Compound; Symmetry; Method; Formation energy from the elements [eV/atom]
tetragonal Ba2ZnAl7; P-4m2; DFT (r2SCAN); -0.28
rhombohedral K2AgPu3O12; R-3m; r2SCAN+U; -2.08
triclinic SiSCl; P-1; r2SCAN+rVV10; -0.96
tetragonal RbKCa2As2; P4mm; r2SCAN+rVV10; -1.04
orthorhombic LaCuNb2O7Cl; Pbam; r2SCAN+U; -2.77
AgCuPO4; Pbca; r2SCAN+U; -1.59
tetragonal CaNi2RhB; P4/mmm; DFT (r2SCAN); -0.35
Cs2Hg2SnBr4; I4/mmm; r2SCAN+rVV10; -1.19
orthorhombic ScPtAlSi; Cmc2_1; DFT (r2SCAN); -0.98
rhombohedral LaMnCo2; R-3m; DFT (r2SCAN); 0.09
EuYbCd2Sn2; P3m1; DFT (r2SCAN); -0.61
cubic MgZrRhCu; F-43m; DFT (r2SCAN); -0.44